DFT results

When Ca3Ge3V2O12 in Ia-3d is calculated with DFT (r2SCAN), the V/N is 11.7 A^3/atom. When Ni3AlSn in P2_1/c is calculated with DFT (r2SCAN), the V/N is 13.2 A^3/atom. When RhTaMoO7 in P2_1 is calculated with r2SCAN+rVV10, the V/N is 11.3 A^3/atom. When Zr2SnO6 in P-1 is calculated with r2SCAN+rVV10, the V/N is 11.8 A^3/atom.